Computed values

* O₁₂Ra₄Sr₃ (C2/c, No. 15): HSE06 hybrid DFT volume 17.4 Å³ per atom
* open-framework Si (Si24) (Cmcm): r2SCAN meta-GGA electronic permittivity by r2SCAN 11.38 [lab value: Si (Fd-3m): electronic permittivity = 11.8 (square of refractive index, optical refractive index)]
* Ag-Au-Al compound Ag₂Au₈Al (C2/m, No. 12): r2SCAN meta-GGA net moment 0.00 μB per atom
* Bi₁₂In₁₉IrO₄₈ (bismuth indium iridium oxide) (R-3, No. 148), gap: own, wavelength: 589, thickness: 500: r2SCAN with independent particles and r2SCANh's gap spread of the onset of absorption between polarisations 0.03 eV, absorption coefficient at 589 nm 0.00 per μm, limiting solar efficiency of a film 500 nm thick 10.6 %, electronic permittivity by independent particles 4.87